DFT results

* amorphous indium gallium zinc oxide with an atomic ratio of In:Ga:Zn = 1:1:2, O atom (neighbours Ga at 1.79 Å (which has 3 O), Zn at 1.96 Å (4 O), Zn at 2.00 Å (4 O); 2.65 Å from the defect) at an O vacancy (charge +1; the missing O was bonded to 2 Ga and 1 Zn; nearest metals Ga at 1.6 Å, Ga at 2.0 Å, Zn at 2.3 Å, Zn at 3.5 Å and Ga at 3.6 Å): r²SCAN (remark: not checked against measurements; a learned potential made the glass; this form is never the stable one in HSE06) ¹⁷O isotropic hyperfine coupling constant -33.3 MHz, principal value of A(¹⁷O) with the smallest magnitude -19.2 MHz, intermediate-magnitude principal component of the oxygen-17 hyperfine interaction -20.0 MHz, largest-magnitude principal component of the oxygen-17 hyperfine interaction -60.6 MHz
* ClF3 adsorbed on the hydroxylated (-111) surface of monoclinic HfO2 carrying 2.3 terminal OH, 2.3 bridging OH and 2.3 H2O per nm², intact molecule, surface coverage 0.76 nm^-2: r2SCAN+rVV10 (remark: not checked against measurements; partly dissociated, with a bond stretched by over 18%) adsorption energy (negative if bound) -1.86 eV
* AlN (space group P6_3mc, no. 186), wurtzite, uniaxial tension along [10-10], all other stress components relaxed: r²SCAN transverse strain ε⊥ orthogonal to [-12-10] and the load under an applied tensile strain of 15% -5.2 %, transverse strain ε⊥ orthogonal to [-12-10] and the load under an applied tensile strain of 15.6% -6.7 %
* gas-phase dissociative electron attachment e⁻ + GeCl2(NEt2) → GeCl2 + NEt2⁻: ωB97M-V//ωB97X-D3(BJ) (remark: not checked against measurements) thermochemical threshold Eth(0 K) 0.47 eV
* the gas-phase dissociation ClO3F⁺ → ClO2F⁺ (as loosely held pieces) + O: ωB97M-V//ωB97X-D3(BJ) (remark: not checked against measurements) dissociation energy at 0 K 1.76 eV
* amorphous form of InGaZnO4, O atom (bonded to 2 In and 1 Ga; 2.94 Å from the defect) at an O vacancy holding one H (charge -1; as H on metal; the missing O was bonded to 2 In and 1 Ga; nearest metals Ga at 2.1 Å, Ga at 2.3 Å, In at 2.6 Å, In at 2.8 Å and In at 3.5 Å): r²SCAN (remark: not checked against measurements; a learned potential made the glass; it may ionize in a larger cell; metals trap two of the electrons, and in HSE06 such forms are almost never as stable as charge +1; without the cell's charged background, about 0.2 eV higher per unit of positive charge; with the core hole its sign may differ) O 1s binding energy shift in the initial-state approximation, relative to the O mean in the pristine film -0.42 eV, initial-state O 1s core-level binding energy shift relative to the same atom in the defect-free structure -0.40 eV
* otherwise H-covered Ge(001)-2×1, reaction GeH3* + H* → GeH2* + H2(g) (elimination from an adsorbed fragment; the group's H leaves with the other site's H) at neighbouring atoms of two dimers in one row (Ge-GeH3 and Ge-H), 2.56 nm² cell: HSE06-D3(BJ)//r2SCAN+rVV10 with a ωB97M-V cluster correction (remark: not checked against measurements; no saddle was found) forward activation energy 2.29 eV
* gas-phase dissociative electron attachment e⁻ + HfCp2F → HfCpF + Cp⁻: r2SCAN-D4//ωB97X-D3(BJ) (remark: not checked against measurements) thermochemical threshold Eth(0 K) 2.77 eV
* acetylacetone (enol) adsorbed on α-quartz SiO2(0001) with 9.7 geminal silanols per nm², intact molecule, surface coverage 0.70 nm^-2: rev-vdW-DF2//r2SCAN+rVV10 (remark: the same calculation in r2SCAN+rVV10 missed its lab check) adsorption energy (negative if bound) -0.60 eV
* interstitial O in amorphous In-Ga-Zn oxide (In:Ga:Zn = 1:3:2), at a site where it rests at charge 0 as a peroxide ion, with O bonded to Zn at 1.98 Å, Zn at 2.07 Å, and O bonded to Ga at 1.85 Å, Ga at 2.13 Å: HSE06 (remark: a learned potential made the glass; not checked against measurements, and a related check on crystals missed; the RPA puts such levels lower in energy; one site in one model; includes a lasting rearrangement of the glass) (2−/0) thermodynamic transition level below the conduction band edge 1.14 eV
* interstitial F at the Σ9(221)[1-10] STGB in CsCl-type RuAl, GB solute coverage = 1.25 atoms nm⁻²: RPBE (remark: not checked against measurements) E_seg at the most stable site vs. the same site type in bulk RuAl (negative if bound) -2.52 eV
* amorphous indium gallium zinc oxide with an atomic ratio of In:Ga:Zn = 1:2:1, O atom (bonded to 3 Ga; to 2 Ga and 1 Zn without the defect; 3.73 Å from the defect) at an O vacancy holding one H (charge +1; as H on metal; the missing O was bonded to 3 Ga; nearest metals Ga at 1.9 Å, Ga at 2.3 Å, Ga at 2.3 Å, Zn at 2.5 Å and Ga at 3.4 Å): LAK on r2SCAN geometries (remark: such values missed their lab check; a learned potential made the glass; the sign means little, as η is near 1) ¹⁷O QCC (C_Q) -3.42 MHz